Calculations on the (100) surface plane of orthorhombic lanthanum vanadium trioxide (d_slab = 8.2 Å) with r²SCAN (remark: not the ground state) yield a magnetic moment of 0.40 Bohr magnetons per atom.
With r²SCAN, we obtain for BaFeNiP2O8 (R3) a magnetic moment of 0.46 Bohr magnetons per atom.
With OFR2, we obtain for Mn2Pd3Au6 (C2/m) a magnetic moment of 0.78 Bohr magnetons per atom.
With r2SCAN-L, we obtain for Eu2H3Br (P-3m1) a magnetic moment of 2.33 Bohr magnetons per atom.
With optPBE-vdW, we obtain for the (110) surface plane of TaRhCoZn (F-43m) (d_slab = 6.4 Å) a magnetic moment of 0.00 Bohr magnetons per atom.
Calculations on the (10-10) surface plane of GdCuCd (P-62m) (d_slab = 12.8 Å) with HSE06 yield a magnetic moment of 2.68 Bohr magnetons per atom.
Calculations on the (100) surface of Ru2CoAl3 (P4/nmm) (6.2 Å film) with PBEsol yield a magnetic moment of 0.13 Bohr magnetons per atom.
Calculations on the (010) surface plane of Ti5FeN6 (C2/m) (d_slab = 8.9 Å) with HSE06 (remark: not the ground state) yield a magnetic moment of 0.29 Bohr magnetons per atom.
With r²SCAN, we obtain for a (0001) film of Fe2Al (about 10 Å thick ({111} on the underlying cubic axes), with Co for the outermost Fe) a magnetic moment of 1.49 Bohr magnetons per atom.
With PBEsol, we obtain for the (11-20) surface plane of CoAl3 (P-3m1) (d_slab = 8.4 Å) a magnetic moment of 0.14 Bohr magnetons per atom.
With PBEsol+SOC, we obtain for MnPt5 (C2/m) (remark: not the ground state) a magnetic moment of 0.70 Bohr magnetons per atom.
With HSE06, we obtain for CmO (Fm-3m) (remark: not the ground state) a magnetic moment of 3.45 Bohr magnetons per atom.
With r2SCAN+rVV10, we obtain for the (100) surface of BaCoTe2O8 (C2/m) (8.4 Å film) a magnetic moment of 0.25 Bohr magnetons per atom.
With PBEsol, we obtain for the (110) surface plane of Co3Zn (P4/mmm) (d_slab = 5.3 Å) a magnetic moment of 1.26 Bohr magnetons per atom.
With PBEsol+U, we obtain for the (100) surface plane of ScInCrF6 (C2) (d_slab = 5.8 Å) a magnetic moment of 0.44 Bohr magnetons per atom.
Calculations on Co4Al (C2/m) with r²SCAN yield a magnetic moment of 1.39 Bohr magnetons per atom.